Calculated properties

We ran ωB97M-V//ωB97X-D3(BJ) on the exchange reaction WOCl<sub>4</sub>(g) + AlH(CH<sub>3</sub>)<sub>2</sub>(g) → WH(O)Cl<sub>3</sub>(g) + Al(CH<sub>3</sub>)<sub>2</sub>Cl(g) and found that its Eckart tunneling factor at the highest transition state (100 °C) is 1, its Eckart tunneling factor at the highest transition state (200 °C) is 1, its Eckart tunneling factor at the highest transition state (300 °C) is 1 and its Eckart tunneling factor at the highest transition state (400 °C) is 1.
When interstitial H near the interface of amorphous SiO<sub>2</sub> on amorphous InGaZnO<sub>4</sub> (model 2) (0.4 Å from interface 2 in a-SiO<sub>2</sub>, bonded to 1 O for q = +1 and to 1 Zn for q = -1, E<sub>F</sub> at the VBM of a-InGaZnO<sub>4</sub>, relative to H<sub>2</sub> molecules) is calculated with hybrid DFT (HSE06) (remark: one site in one model; its depth differs with its charge; not checked against measurements), the formation energy (charge +1) is -3.40 eV and the formation energy (charge -1) is 3.44 eV.
We ran HSE06 on r2SCAN geometries on interstitial Ti at the Lomer edge dislocation in silicon in Fd-3m, no. 227 (Burgers vector 1/2⟨110⟩, line along ⟨110⟩, glide plane (001), core structure: 5/7 ring, one defect per 15.4 Å of line) (remark: not checked against measurements; the crystal between the cell's cores is strongly sheared) and found that its most stable charge state (at the core, Fermi level at mid-gap) is 1 e, its most stable charge state (in the bulk, Fermi level at mid-gap) is 1 e, its transition level above the bulk valence band (+2/+1, at the core) is 0.37 eV, its transition level above the bulk valence band (+1/0, at the core) is 0.60 eV, its transition level above the bulk valence band (+2/+1, in the bulk) is 0.14 eV and its transition level above the bulk valence band (+1/0, in the bulk) is 1.07 eV.
We ran transition-state theory on optB88-vdW//r2SCAN+rVV10 on MoCl5 adsorbed on a full inhibitor layer of pinacolborane (bound by HBpin + H* → BC6H12O2* + H2; 2.8 per nm²) on amorphous SiO<sub>2</sub> film surface with an areal OH density of 4.1/nm² (slab cell with a surface area of 1.45 nm²) (remark: not checked against measurements; one patch of a glass that a learned potential made; the reference layer relaxed to a lower form; the slab has a lower form; with estimated vibrations) and found that its Arrhenius activation energy of molecular desorption (400 °C) is 0.71 eV, its log10 of the rate constant of molecular desorption in s⁻¹ (250 °C) is 9.6, its log10 of the rate constant of molecular desorption in s⁻¹ (400 °C) is 11.2 and its log10 of the rate constant of molecular desorption in s⁻¹ (550 °C) is 12.2.
When a single Ru adatom on Cu(100) with 0.25 ML Mn substituted into the top layer is calculated with transition-state theory on RPBE with PBEsol's prefactor (remark: not checked against measurements; functionals disagree on its spin; the added element's arrangement is assumed; the prefactor is assumed, and may be tenfold off), the rate per path of exchange with a surface atom (25 °C) is 0.51 s⁻¹, the rate per path of exchange with a surface atom (100 °C) is 190 s⁻¹, the rate per path of exchange with a surface atom (250 °C) is 170000 s⁻¹ and the rate per path of exchange with a surface atom (400 °C) is 7.3e+06 s⁻¹.
We ran RPBE//r2SCAN+rVV10 on an inhibitor layer of N,N-dimethylaniline (bound by PhNMe2 → C8H10N* + ½ H2) on clean TiN(100) (slab cell with a surface area of 1.78 nm²) (remark: r2SCAN+rVV10 missed its lab check on layers' densities and losses; its electronic state is in doubt) and found that its saturation coverage (until sites run out or further molecules gain over 0.5 eV less than the first) is 2.2 molecules per nm².
We ran r2SCAN+rVV10 on the reaction Hf-O + H2O → Hf-OH + H-O of one molecule with one Hf-O bond in amorphous-phase Hf<sub>2</sub>Si<sub>2</sub>O<sub>5</sub>N<sub>2</sub> (O bound to 3 Hf is displaced from Hf with 6 O and 1 N ligands, at a single representative 2.36 Å bond forming Hf–O–Hf angles of 91° and 124°) (remark: a learned potential made the glass; other bonds change too) and found that its zero-point correction to the transition-state energy (relative to the free gas and the empty glass) is 0.02 eV and its zero-point correction to the reaction energy (from the free gas and the empty glass) is 0.12 eV.
We ran DFT (r2SCAN) on As on O's site in monoclinic ZrO2 in P21/c (charge +1, on the O site with 3 Zr at 2.05 to 2.16 Å) and found that its Bader charge of O (mean over 2 atoms 2.9 Å from the defect's centre) is -1.35 e, its Bader charge of Zr (one atom 3.2 Å from the defect's centre) is 2.56 e, its Bader charge of O (one atom 3.3 Å from the defect's centre) is -1.31 e, its Bader charge of O (one atom 3.4 Å from the defect's centre) is -1.35 e, its Bader charge of O (one atom 3.5 Å from the defect's centre, the lower in value of 2 sorts there) is -1.36 e and its Bader charge of O (one atom 3.5 Å from the defect's centre, the higher in value of 2 sorts there) is -1.29 e.
We ran r2SCAN+rVV10 on a w-AlN(0001) capacitor (Ni(110) electrodes, shorted, V = 0) (8-cation-layer film, fcc Ni electrodes strained to the film's lattice, monodomain, sharp interfaces) (remark: this method missed its lab check; includes any change in the interface's bonding) and found that its change in the electron barrier on polarization switching (pointing away from the electrode minus toward it) is 0.68 eV, its change in the electron barrier on polarization switching (pointing away from the electrode minus toward it, scaled to a thick film) is 0.70 eV and its effective screening length is 0.023 Å.
When a H atom occupying a Se lattice site in monoclinic arsenic triselenide (4e Wyckoff site, 2 As neighbours, mean distance 2.41 Å) is calculated with hybrid DFT (HSE06), the distance from the H atom to its nearest neighbour, As (charge +1) is 1.52 Å, the displacement of the H atom from the lattice site (charge +1) is 0.85 Å, the distance from the H atom to its nearest neighbour, As (charge 0) is 1.53 Å, the displacement of the H atom from the lattice site (charge 0) is 0.91 Å, the distance from the H atom to its nearest neighbour, As (charge -1) is 1.53 Å and the displacement of the H atom from the lattice site (charge -1) is 1.22 Å.
When an O atom (of a hydroxyl; neighbours Ga at 1.89 Å (which has 5 O), Ga at 1.94 Å (5 O); H at 0.987 Å; 0.99 Å from the defect) at an O vacancy holding two H (charge +2; as one H on metal and a hydroxyl; the missing O was bonded to 1 Ga and 3 Zn; nearest metals Ga at 1.7 Å, Zn at 2.1 Å, Zn at 2.2 Å, Zn at 2.7 Å and Ga at 3.0 Å) in amorphous In-Ga-Zn-O (In:Ga:Zn = 1:3:2) is calculated with HSE06 on r2SCAN geometries (remark: such values missed their lab check; a learned potential made the glass; includes a lasting rearrangement of the glass), the quadrupole coupling C_Q of ¹⁷O is 7.89 MHz and the field-gradient asymmetry η is 0.46.
We ran r2SCAN+rVV10//PBE0-D3(BJ) on the gas-phase reaction SiF3CH3 → SiF3CH2 + H (remark: not checked against measurements) and found that its reaction enthalpy at 298 K is 413.1 kJ/mol.